Calculated properties

formula; system; functional; remark; Si···Si distance in the TS, breaking bond [Å]; modulus of the imaginary harmonic frequency of the transition structure on a rigid slab [cm^-1]; q_ads(TS), net Bader charge [e]; ΔE_ZPE‡ for the forward reaction [eV]
the reaction Si3H8* → SiH3SiH2* + SiH3* on Co/Si-terminated CoSi(100) precovered with 3.2 Me-amd per nm²; 1.56 nm² cell, Me-amd: N,N'-dimethylacetamidinate; rev-vdW-DF2; "the layer has a lower arrangement that the search missed; the barrier may be far too high, as the path may not begin at the reactant's lowest pose; the barrier may be too low, as DFT didn't follow the whole path"; 3.34; 92; -0.31; 0.02